Simulation summary

transition state of the gas-phase ligand exchange Hf(N(CH3)2)4 + BCl3 → Hf(N(CH3)2)3Cl + BCl2N(CH3)2, step 2 of 2 on the singlet surface by ωB97X-D3(BJ) → r(Hf–N) of the scissile bond 2.53 Å, Hf–N Mayer BO (bond cleaved in the reaction) 0.23, r(B–Cl) of the scissile bond 2.58 Å, B–Cl Mayer BO (bond cleaved in the reaction) 0.23, Hf–Cl separation for the bond created by the reaction 2.49 Å, Hf-Cl MBO (bond formed on reaction) 0.76
bare Mo(110), surface Mo atom (bonded to 10 Mo, and to B of the adsorbate; level with the adsorbate-free surface's top heavy atom) beside the adsorbed product of the step B2H6 → H* + B2H5* (B2H6 dissociates at its B-H bond), coverage 0.89 per nm² by r2SCAN ΔSCF on r2SCAN+rVV10 geometries (remark: its lab check passed, but had no case like this; the product may have lower forms) → Mo 3d5/2 core-level binding energy relative to E_F (calibrated against one experimental peak) 227.67 eV, ΔE_B(Mo 3d5/2) relative to the substrate line -0.23 eV, initial-state Mo 3d5/2 chemical shift referenced to the substrate signal -0.16 eV, final-state component of the Mo 3d5/2 CLS (referenced to the substrate line) -0.07 eV
alpha-Al2O3, complex formed by a magnesium dopant on an aluminum site and a zinc dopant on an aluminum site, charge 0, spin 1, about C1 symmetry, nucleus: O with 3 Al at 1.87 to 2.00 Å and 1 Zn at 2.05 Å, 2.63 Å from the atom with the most spin by PBEsol on HSE06 geometries → ¹⁷O Fermi contact term -7.88 MHz, electron–nuclear dipolar coupling constant T for ¹⁷O (A∥ = A_iso + 2T) -13.2 MHz, Voronoi atomic spin population ρ 0.164 electrons
freestanding (001)-oriented tetragonal ZrO2 (P42/nmc) thin film with a thickness of 6 cation layers, indices for (a, b, c) = (3.6, 3.6, 5.2) Å, 2 NH3(ads) per 26 Å² on each side by r2SCAN+rVV10 (remark: not checked against measurements; the bare film is only metastable; it may have no barrier to the lower form; only metastable) → adsorption energy per NH3 relative to the bare film (negative if favorable) -0.960 eV